monoclinic HfO₂(1̄11) hydroxylated to 2.3 bridged and 2.3 terminal OH groups/nm², surface Hf atom (bonded to 6 O, and to N of the adsorbate; 1.5 Å below the adsorbate-free surface's top heavy atom) beside the adsorbed product of the step O-H* + O-Zr(C5H5)(NMe2)2* → (O)2Zr(C5H5)(NMe2)* + HNMe2 (earlier: ZrCp(NMe2)3 binds at O-H and loses NMe2 as HNMe2), coverage 0.76 per nm² by HSE06 ΔSCF on r2SCAN+rVV10 geometries (remark: its lab check passed, but had no case like this; the product may have lower forms; less sure for a transition metal in a compound) -> core-level Hf 4f7/2 binding-energy shift (relative to the substrate's own line) -0.11 eV